First-principles data

When RbPbBr3 (rubidium tribromoplumbate) [Pnma] is calculated with HSE06, the calculated electronic band gap is 2.86 eV. When B6P (boron subphosphide) [R-3m] is calculated with GW (G₀W₀@r²SCAN), the calculated electronic band gap is 3.36 eV. In experiments on it, the band gap is 3.4 eV (rhombohedral, 298 K, indirect). We ran r²SCAN+rVV10 on Sc4Li3Po8 [P-3m1] and found that its calculated electronic band gap is 0.00 eV. We ran r²SCAN+rVV10 on AcLuSi [I4/mmm] and found that its calculated electronic band gap is 0.00 eV. When BaSrHf2O6 [I-42m] is calculated with HSE06, the calculated electronic band gap is 5.50 eV. We ran DD-r²SCANH with spin-orbit coupling on Na2SrMgV2O8 [P-3m1] and found that its calculated electronic band gap is 6.82 eV. We ran HSE06 on Sn2CsBr4Cl [I4/mcm] and found that its calculated electronic band gap is 3.43 eV. When CuLiK2F4 [P4/mmm] is calculated with DD-r²SCANH with spin-orbit coupling, the calculated electronic band gap is 6.85 eV. When TaCdAsO6 [P312] is calculated with HSE06, the calculated electronic band gap is 3.79 eV. We ran r²SCAN+rVV10 on AsTe3 [C2/m] (non-spin-polarized) and found that its calculated electronic band gap is 0.16 eV. We ran DD-r²SCANH with spin-orbit coupling on CsBr2F [P4/mmm] and found that its calculated electronic band gap is 4.36 eV. When CaBe2N2 [I4/mcm] is calculated with r²SCAN+rVV10, the calculated electronic band gap is 2.92 eV. We ran PBE on Cu3Au-type Ir3Ti and found that its calculated electronic band gap is 0.00 eV. When V2ScLuO8 [I-4m2] is calculated with r2SCAN, the calculated electronic band gap is 3.15 eV. We ran HSE06 on Al2CO [Pmc21] and found that its calculated electronic band gap is 3.58 eV. When Ba2AgIO6 [Fm-3m] is calculated with HSE06, the calculated electronic band gap is 1.60 eV. We ran r2SCAN on reidite-type hafnium(IV) silicate and found that its calculated electronic band gap is 5.47 eV. Measurements on HfSiO4 (amorphous) find a band gap of 6.0 eV. When Ga4Pt [P4/mmm] is calculated with r2SCAN, the calculated electronic band gap is 0.00 eV. We ran r²SCAN+rVV10 on SrSi2O5 [Pmn21] and found that its calculated electronic band gap is 5.40 eV. We ran HSE06+D3 on GaCuTl2O3 [Cm] and found that its calculated electronic band gap is 2.22 eV. When ZnCs2O2 [Ibam] is calculated with HSE06, the calculated electronic band gap is 3.41 eV. We ran HSE06 on RbInO4H4 [I-4] and found that its calculated electronic band gap is 4.78 eV. We ran HSE06 on rock-salt thallous chloride [Fm-3m] and found that its calculated electronic band gap is 3.02 eV. Measurements on TlCl (Pm-3m) find a band gap of 3.22 eV (indirect). When monoclinic caesium tetraiodocadmate [P21/m] is calculated with r²SCAN+rVV10, the calculated electronic band gap is 3.24 eV.